DFT results

monoclinic MgZn6O7 (Cm) (biaxial ε_∥ = +1%, (001) plane) was studied in SevenNet-0 (machine-learned potential), where its ΔE vs. the undeformed cell equals 0.971 meV atom⁻¹ and its direction-averaged in-plane stress σ_ip (positive for tension) equals 1.254 GPa.
cubic nickel selenide (Fm-3m) (biaxial ε_∥ = +1%, (001) plane) was studied in PET-OMAD-S (machine-learned potential), where its ΔE vs. the undeformed cell equals 2.615 meV atom⁻¹ and its direction-averaged in-plane stress σ_ip (positive for tension) equals 2.770 GPa.
Within DFT-LDA, gray selenium (Se) (biaxial ε_∥ = -1%, (0001) plane) is found to have a ΔE vs. the undeformed cell of 1.077 meV atom⁻¹ and a direction-averaged in-plane stress σ_ip (positive for tension) of -0.498 GPa.
rhombohedral InAl3P2As2 (R3m) (-2.25% biaxial strain parallel to (0001), zero out-of-plane strain) was studied in GFN1-xTB (tight binding), where its ΔE vs. the undeformed cell equals 12.00 meV atom⁻¹ and its direction-averaged in-plane stress σ_ip (positive for tension) equals -3.977 GPa.
Within SevenNet-l3i5 (machine-learned potential), monoclinic FeCoNi2B4 (Pm) (-1.2% [100] uniaxial strain) is found to have a ΔE vs. the undeformed cell of 0.844 meV atom⁻¹ and a uniaxial stress σ (positive in tension) of -2.813 GPa.
Within PET-OMAD-S (machine-learned potential), monoclinic PdPt3SiGe3 (Pm) (biaxial ε_∥ = -1%, (001) plane) is found to have a ΔE vs. the undeformed cell of 2.174 meV atom⁻¹ and a direction-averaged in-plane stress σ_ip (positive for tension) of -2.212 GPa.
tetragonal ordered Zn0.5Cd0.5Te (P-4m2) (biaxial ε_∥ = +2.4%, (001) plane) was studied in DFT (PBE), where its ΔE vs. the undeformed cell equals 5.590 meV atom⁻¹ and its direction-averaged in-plane stress σ_ip (positive for tension) equals 1.111 GPa.
Ti2NbMo3 (Cmmm) (-2.4% biaxial strain in the (001) plane) was studied in MACE-MPA-0 (machine-learned potential), where its ΔE vs. the undeformed cell equals 17.33 meV atom⁻¹ and its direction-averaged in-plane stress σ_ip (positive for tension) equals -7.356 GPa.
rock-salt niobium carbide (biaxial ε_∥ = +1.5%, (001) plane) was studied in MEAM (force field), where its ΔE vs. the undeformed cell equals 9.156 meV atom⁻¹ and its direction-averaged in-plane stress σ_ip (positive for tension) equals 7.992 GPa.
hexagonal ZrNbN2 (P-6m2) (biaxial ε_∥ = +0.5%, (0001) plane) was studied in MACE-MPA-0 (machine-learned potential), where its ΔE vs. the undeformed cell equals 0.990 meV atom⁻¹ and its direction-averaged in-plane stress σ_ip (positive for tension) equals 2.769 GPa.
Within DFT-LDA, monoclinic hafnium tetrachloride (P2/c) (+1.5% biaxial strain parallel to (001), zero out-of-plane strain) is found to have a ΔE vs. the undeformed cell of 1.190 meV atom⁻¹ and a direction-averaged in-plane stress σ_ip (positive for tension) of 0.462 GPa.
Within DFT-LDA, tetragonal ordered Sn0.25Si0.25Ge0.5 (P-4m2) (-3% [100] uniaxial strain) is found to have a ΔE vs. the undeformed cell of 7.681 meV atom⁻¹ and a uniaxial stress σ (positive in tension) of -3.206 GPa.
tetragonal Al3As2Sb (I-4m2) (biaxial ε_∥ = -1%, (001) plane) was studied in DFT-LDA, where its ΔE vs. the undeformed cell equals 1.613 meV atom⁻¹ and its direction-averaged in-plane stress σ_ip (positive for tension) equals -1.078 GPa.
A two-dimensional (2D) nanosheet of PdTa2S5Se (ε = +3% along the shortest lattice translation, zero transverse strain) was studied in PET-OMAD-S (machine-learned potential), where its ΔE vs. the undeformed cell equals 8.740 meV atom⁻¹ and its uniaxial stress (tension positive) equals 2.771 N/m.
orthorhombic KLaTi2O6 (Amm2) (biaxial ε_∥ = +0.5%, (001) plane) was studied in DFT (PBEsol), where its ΔE vs. the undeformed cell equals 0.687 meV atom⁻¹ and its direction-averaged in-plane stress σ_ip (positive for tension) equals 1.877 GPa.
Within DFT (r2SCAN), a two-dimensional (2D) nanosheet of ordered W0.5Mo0.5Te2 (biaxially strained in plane by +0.8%) is found to have a ΔE vs. the undeformed cell of 1.583 meV atom⁻¹ and an avg. in-plane σ_2D (tension > 0) of 0.854 N/m.